Simulation summary

| Compound | Case | Method | Remark | Result |
|---|---|---|---|---|
| bare Ru(0001) slab | bis(ethylcyclopentadienyl)ruthenium adsorbed on a full inhibitor layer of phenylphosphonic acid (bound by PhPO3H2 → PC6H6O3* + ½ H2; 1.9 per nm²), less one molecule per cell,, 1.57 nm² cell | transition-state theory on rev-vdW-DF2//r2SCAN+rVV10 | not checked against measurements; with estimated vibrations | activation energy of non-dissociative desorption at 250 °C (Arrhenius) 1.32 eV; log10[k_des,mol (s⁻¹)] at 150 °C 2.8; log10[k_des,mol (s⁻¹)] at 250 °C 5.8; log10[k_des,mol (s⁻¹)] at 350 °C 7.8 |
| HfO2(-111) (monoclinic, chlorinated, terminal Cl 2.3/nm², bridging Cl 6.9/nm²) | bis(ethylbenzene)molybdenum adsorbed, 1.31 nm² cell | transition-state theory on HSE06-D3(BJ)//r2SCAN+rVV10 | not checked against measurements; an electron probably moves on adsorption; includes the strain of a crowded layer; its electronic state is in doubt | activation energy of non-dissociative desorption at 250 °C (Arrhenius) 0.82 eV; log10[k_des,mol (s⁻¹)] at 150 °C 8.2; log10[k_des,mol (s⁻¹)] at 250 °C 10.1; log10[k_des,mol (s⁻¹)] at 350 °C 11.4; log10[k_des,mol (s⁻¹)] at 450 °C 12.3 |
| amorphous SiO2 with 4.1 OH per 100 Å² of surface | dicarbonyl(methylcyclopentadienyl)(nitrosyl)molybdenum adsorbed on a full inhibitor layer of (dimethylamino)trimethylsilane (bound by SiMe3(NMe2) + H* → SiC3H9* + C2H7N; 2.8 per nm²), less one molecule per cell,, 1.45 nm² cell | transition-state theory on r2SCAN+rVV10 | not checked against measurements; one patch of a glass that a learned potential made; the slab has a lower form; with estimated vibrations | activation energy of non-dissociative desorption at 250 °C (Arrhenius) 0.60 eV; log10 of the prefactor of molecular desorption in s⁻¹ at 250 °C 17.9; log10[k_des,mol (s⁻¹)] at 150 °C 10.7; log10[k_des,mol (s⁻¹)] at 250 °C 12.1; log10[k_des,mol (s⁻¹)] at 350 °C 13.0 |
| bare W(110) slab | (diisopropylamino)silane adsorbed on a full inhibitor layer of aniline (bound by aniline → C6H6N* + ½ H2; 2.7 per nm²), 1.48 nm² cell | transition-state theory on rev-vdW-DF2//r2SCAN+rVV10 | not checked against measurements; the inhibitors move aside, over an unknown barrier; with estimated vibrations | activation energy of non-dissociative desorption at 250 °C (Arrhenius) 1.46 eV; log10[k_des,mol (s⁻¹)] at 150 °C 1.3; log10[k_des,mol (s⁻¹)] at 250 °C 4.7; log10[k_des,mol (s⁻¹)] at 350 °C 6.9 |